Calculated properties

Formula, Symmetry, Theory, Remark, Result
monoclinic La8MgCu2, #12, r2SCAN, -, energy width ΔE of the hyperbolic window 0.00 eV; average interband ε₂ between 800 and 2500 nm 52
monoclinic KPb2NpCl8, #10, r²SCAN+rVV10, -, net magnetic moment μ 0.3 μB/atom
Rb3TlPu3Se8, R-3m, r²SCAN+rVV10, -, spontaneous magnetization 0.33 T; spin polarisation at the Fermi level 92 %
rhombohedral K5AgBi2, #166, r²SCAN+rVV10, -, volume 38 Å³/atom
monoclinic Sr2Mn(CO3)F5, #14, r²SCAN+U shifted to the HSE06 gap, -, static index of refraction (electronic only) 1.58; electronic part of the relative permittivity (ε_el) 2.50; index of refraction at 589 nm 1.60; birefringence Δn at long wavelengths 0.167; birefringence Δn at 589 nm 0.190; Abbe number (ν_d) 36
tetragonal CaAu2ZnAl, #119, r2SCAN, "metallic, and in good metals electrons carry most of the heat", Pugh's ratio B/G 6.03; longitudinal sound velocity 3.38 km s⁻¹; shear-wave speed c_s 1.25 km s⁻¹; mean sound velocity v_m 1.42 km s⁻¹; θ_Debye 155 K; lower limit of lattice thermal conductivity 0.44 W/(m·K)
monoclinic IrPSeS3, #12, r²SCAN+rVV10, -, effective electron mass in the b direction 0.66 mₑ; electron effective mass along a direction 17° from [100] 0.77 mₑ; electron effective mass at 17° from c* 2.3 mₑ
orthorhombic K2B2Se3O10, #62, r2SCAN, -, abs(C_Q) for B 0.527 MHz; highest pure quadrupole resonance frequency of boron 0.265 MHz
cubic Ir2CoGa, #225, r2SCAN, -, abs(m_spin) on Ir (SOC) 0.33 μB; abs(m_spin) on Co (SOC) 2.05 μB; total spin moment (SOC included) 2.59 μB per formula unit
hexagonal SrRh6Sn3Si, #187, r2SCAN, -, V_zz at the Sr nucleus -1.81 ×10²¹ V/m²; η_Q(Sr) 0.00; abs(C_Q) for Sr 13.4 MHz; highest pure quadrupole resonance frequency of strontium 2.23 MHz; V_zz at the Sn nucleus 12.3 ×10²¹ V/m²; η_Q(Sn) 0.53
cubic Fe2HfSn, #225, r2SCAN, -, 5p orbital population per Sn atom (occupied states) 3.1; occupied Sn 5p band centre relative to E_F -3.75 eV
hexagonal LiTaO2, #194, r2SCAN, -, Bader partial charge averaged over Li sites 0.91 e; Bader partial charge averaged over Ta sites 1.85 e; Bader partial charge averaged over O sites -1.38 e